Simulation summary

Compound, System, Theory, Remark, "Coverage-induced shift of the transition-state energy from its clean-surface value, both relative to the gas phase [eV]"
surface reaction CH₃OH* → CH₂OH* + H* over Ru(0001) in the presence of 2.5 adsorbed acac groups per nm², "1.59 nm² cell, acac: acetylacetonate", rev-vdW-DF2, "this method missed its lab check on clean surfaces' barriers; the barrier may be too high, as the path starts above the reactants' lowest state; the clean surface's cell may differ in width", 0.43
dissociation of adsorbed SiH₃N(CH₃)₂ into adsorbed SiH₂N(CH₃)₂ and adsorbed H on the Si-terminated (111) surface of CoSi₂ precovered with 4.0 cyclopentadienyl (Cp) per nm², in-plane cell area 1.49 nm², rev-vdW-DF2, "this method missed its lab check on clean surfaces' barriers; the layer has a lower arrangement that the search missed; the saddle has no imaginary mode on a rigid slab; the layer rearranges into a higher form than its reference, and a lower one may exist; the clean surface was searched harder than the layer; it binds differently on the clean surface; the clean surface's cell may differ in width; the clean surface's value is doubtful", 1.23
the reaction MoCp2Cl2* + O* → Mo(cyclo[CCHCHCHCH])CpCl2* + OH* on Mo(110) precovered with 9.1 O per nm², 1.75 nm² cell, rev-vdW-DF2, "this method missed its lab check on clean surfaces' barriers; the barrier may be far too high, as the path may not begin at the reactant's lowest pose; the clean surface's value is doubtful; the clean surface was searched harder than the layer; it binds differently on the clean surface; the clean surface's cell may differ in width", 2.06
reaction Si3H8* → SiH3SiH2* + SiH3* on Si-terminated C54-TiSi2(111) precovered with 3.9 (Cp) per nm², in-plane cell area 1.82 nm², rev-vdW-DF2, "this method missed its lab check on clean surfaces' barriers; the layer has a lower arrangement that the search missed; the saddle has no imaginary mode on a rigid slab; the layer rearranges into a higher form than its reference, and a lower one may exist; DFT didn't follow the whole path; it binds differently on the clean surface; the clean surface's cell may differ in width", 2.35
"step SiHCl₃* → SiCl₃* + H* on EtCp-precovered CoSi(100) (Co/Si termination, 1.9 EtCp nm⁻²)", in-plane cell area 1.56 nm², RPBE//rev-vdW-DF2, it binds differently on the clean surface; the clean surface's cell may differ in width; the clean surface's value is doubtful, 1.14
the reaction Rh(C2H4)2(acac)* → Rh(C2H4)2* + acac* on Rh(111) precovered with 10.2 Si per nm², "1.57 nm² cell, acac: acetylacetonate", optB88-vdW//rev-vdW-DF2, the same calculation in rev-vdW-DF2 missed its lab check on clean surfaces' barriers; the saddle has no imaginary mode on a rigid slab; the surface itself rearranges; the clean surface's value is doubtful, -1.70
surface reaction SiHCl₃_ad → SiCl₃_ad + H_ad on Si-terminated NbSi₂(101̄2) in the presence of 16.3 coadsorbed F per nm², in-plane cell area 1.53 nm², rev-vdW-DF2, "this method missed its lab check on clean surfaces' barriers; the layer has a lower arrangement that the search missed; the barrier may be too high, as the path starts above the reactants' lowest state; the surface itself rearranges; the layer rearranges into a higher form than its reference, and a lower one may exist; may include a further rebuilding of the surface; the clean surface's value is doubtful", 3.40
reaction Ir(MeCp)(cod)* → Ir(cyclo[CCH2CH2CHCHCH2CH2CH])(MeCp)* + H* on Ir(211) precovered with 7.7 CO per nm², "1.82 nm² cell, cod: 1,5-cyclooctadiene", r²SCAN+rVV10//rev-vdW-DF2, the same calculation in rev-vdW-DF2 missed its lab check on clean surfaces' barriers; it binds differently on the clean surface, 3.71
SiHCl₃(ad) → SiCl₃(ad) + H(ad) on Ni/Si-terminated NiSi(111) precovered with CH₂CHCH₂ at 1.7 × 10¹⁴ cm⁻², in-plane cell area 1.16 nm², RPBE//rev-vdW-DF2, -, -0.02
reaction Cu(dmap)2* → Cu(dmap)* + dmap* on Al-terminated θ-CuAl2(001) precovered with 5.5 CH3 per nm², "1.83 nm² cell, dmap: 1-dimethylamino-2-propoxide", optB88-vdW//rev-vdW-DF2, "the same calculation in rev-vdW-DF2 missed its lab check on clean surfaces' barriers; the surface itself rearranges; the layer rearranges into a higher form than its reference, and a lower one may exist; the clean surface's value is doubtful", 1.08
reaction Rh(PF3)* → Rh* + PF3* on Si-terminated MnP-type RhSi(011) (axes b < a < c) precovered with 15.2 Si per nm², in-plane cell area 1.58 nm², optB88-vdW//rev-vdW-DF2, "the same calculation in rev-vdW-DF2 missed its lab check on clean surfaces' barriers; the surface itself rearranges; only an estimate, as no saddle converged; it binds differently on the clean surface", -1.06
SiH₃CH₃(a) → SiH₂CH₃(a) + H(a) on Si-terminated t-MoSi₂(112) predosed to a coverage of 5.6 I atoms/nm², in-plane cell area 1.24 nm², r²SCAN+rVV10//rev-vdW-DF2, "the same calculation in rev-vdW-DF2 missed its lab check on clean surfaces' barriers; the barrier may be far too high, as the path may not begin at the reactant's lowest pose; the surface itself rearranges; the layer rearranges into a higher form than its reference, and a lower one may exist; the search may have missed a lower arrangement of the layer; it binds differently on the clean surface", 0.64